DFT results

Rb2MgZnP2 (Ibam)
functional: r2SCAN+rVV10
electron band mass: 0.36 m₀

C3H9Br2N (P21/c)
functional: r2SCAN+rVV10
electron band mass: 3.20 m₀

C11H12N2O2 (P2_1)
functional: r2SCAN+rVV10
electron band mass: 4.50 m₀

Na2Se2O7 (P-1)
functional: DFT (r2SCAN)
electron band mass: 0.65 m₀

Pd2N2F3 (C2/m)
functional: r2SCAN+rVV10
electron band mass: 1.20 m₀

Cs3B12H12At (R-3m)
functional: DFT (r2SCAN)
electron band mass: 0.40 m₀

CdPSe2S (C2/m)
functional: r2SCAN+rVV10
electron band mass: 0.26 m₀

C10H12CdN10O12 (P-1)
functional: r2SCAN+rVV10
electron band mass: 11.00 m₀